Simulation summary

trigonal Co1 Ni1 Ru1 Si6 [P3m1, No. 156], (0001)-plane biaxial strain: +1.5% / LDA (remark: doubtful) / strain perpendicular to the (0001) plane -1.040 %